DFT results

Formula  Symmetry  Case  Functional  Remark  Result
V5CAs3  #193  manganese-for-vanadium substitution (8-fold site), 1 out of 20  BEEF-vdW  -  D(E) averaged from about 0.4 eV below to about 0.4 eV above EF 0.884 states/eV per atom; near-EF spin polarization 0.88 %; M_tot per cell 3.264 μ_B; max. atomic spin moment ms 2.703 μ_B
PuGa3  R-3m  -  GGA-PBEsol  -  D(E) averaged from about 0.4 eV below to about 0.4 eV above EF 1.248 states/eV per atom; max. atomic spin moment ms 4.868 μ_B
VCrIr6  #187  neutral vanadium on the iridium site (site 1 of 2), 24-atom supercell  r²SCAN  -  D(E) averaged from about 0.4 eV below to about 0.4 eV above EF 0.691 states/eV per atom
ZrMoN2  #62  oxygen-for-nitrogen substitution (next to 3 Mo and 3 Zr), 1 out of 16  r²SCAN  -  D(E) averaged from about 0.4 eV below to about 0.4 eV above EF 0.286 states/eV per atom
ordered MnP0.25Sb0.625As0.125  #8  -  r²SCAN  doubtful: it relaxed to a cell whose proportions differ from the given one's by over 8%  D(E) averaged from about 0.4 eV below to about 0.4 eV above EF 0.430 states/eV per atom; near-EF spin polarization 7.50 %; max. atomic spin moment ms 3.936 μ_B; mixing energy relative to Mn4PAs3 and Mn4PSb3 in the Pm structure 25.13 meV atom⁻¹
Y3Ir2In4  P-6  Au substituting for Ir (next to 3 In and 6 Y), 25% Au  GGA-PBEsol  -  D(E) averaged from about 0.4 eV below to about 0.4 eV above EF 0.512 states/eV per atom
Ru7CoAl8  #65  neutral aluminum-site vacancy (next to 8 Ru), 32-atom supercell  r2SCAN+rVV10  -  D(E) averaged from about 0.4 eV below to about 0.4 eV above EF 0.802 states/eV per atom
CoNiCu2  #156  -  MS-B86bl  -  D(E) averaged from about 0.4 eV below to about 0.4 eV above EF 0.679 states/eV per atom; near-EF spin polarization -53.32 %; max. atomic spin moment ms 1.857 μ_B